* AsCa2N8P3 [P1]: HSE06 calculated energy band gap 4.50 eV
* RhZn7 [Fm-3m]: HSE06 calculated energy band gap 0.00 eV
* SnSr2 [Fm-3m], on the lattice of Sr2Ge: DD-RSH-CAM calculated energy band gap 0.73 eV
* HfIrRuY [I4/mmm]: HSE06 calculated energy band gap 0.00 eV
* AgAlTe4Zn2 [I-42m]: HSE06 calculated energy band gap 1.98 eV
* Bi2S6Sr [P-31m]: r²SCAN calculated energy band gap 0.22 eV
* S2Sn [Fd-3m]: DD-r²SCANH calculated energy band gap 2.44 eV [observed: S2Sn (P-3m1): band gap = 2.1 eV (n-type)]
* Si3Sn [Pmmn]: mTASK calculated energy band gap 0.92 eV
* Ti2ZnAl3 [R-3m]: HSE06 calculated energy band gap 0.00 eV
* Mg3ZnS4 [Cmmm]: evGW@r²SCAN calculated energy band gap 3.09 eV
* SrMg5 [P6/mmm]: HISS calculated energy band gap 0.00 eV
* S4Se2V2Zr [P-3m1], -2.25% biaxial strain in the (0001) plane: HISS calculated energy band gap 0.00 eV
* Ga3AlN3As [Pm]: WC calculated energy band gap 0.00 eV
* In3SbSe2 [Immm], at 0.5 GPa: HSE06 calculated energy band gap 0.00 eV
* Cl3Ga [R-3], at 3 GPa: rVV10 calculated energy band gap 3.31 eV
* CdPd2V [P4/mmm], on the lattice of MgVPd2: HISS calculated energy band gap 0.00 eV